Computed values

DFT (PBEsol) gives C1 Ge1 Sn6 [Pm, monoclinic] a Sn-site bond distance averaged over the first neighbor shell of 2.706 Å.